Simulation summary

At the rev-vdW-DF2 level, CaAg2C2O6 in P-3 shows a volume of 13 Å³/atom.
According to rev-vdW-DF2, triclinic Nb2 Pt1 S6 in No. 2 (P-1 ordering) has a volume of 19 Å³/atom.
At the DFT-PBEsol level, PbMgSn2Te4 in Cmmm shows a lowest optical phonon at the zone centre (negative if imaginary) of 30.68 cm⁻¹.
According to WC, MnZn in P4/mmm (on the lattice of MnAl) has a calculated band gap of 0.0 eV.
At the DFT-HSE06 level, tetragonal Bi2 Ca4 O1 in No. 139 (uniaxially strained by +1% along [100]) shows a volume of 27 Å³/atom.
At the PET-OMat-S (machine-learned potential) level, CsMnFeO6 in P-31m (remark: not the ground state) shows a bulk modulus of 41 GPa.
According to PBEsol+DMFT, tetragonal Mo1 N4 Zr4 in No. 87 has a largest lasting moment of a d shell in the paramagnet of 0.149 μB, a largest instantaneous moment of a d shell of 1.728 μB and a mass enhancement of the quasiparticles of 1.080.
At the MACE-MPA-0 (machine-learned potential) level, trigonal Co3 Mn2 Si1 in No. 164 shows a lowest optical phonon at the zone centre (negative if imaginary) of 141.7 cm⁻¹.